First-principles data

Formula; Space group; Method; Result
trigonal Ga2BP3; No. 156; PET-OMAD-S (machine-learned potential); bulk modulus 98 GPa
trigonal MgZnO2 (magnesium zinc oxide); No. 156; MACE-MPA-0 (machine-learned potential); volume 12.3 Å³ per atom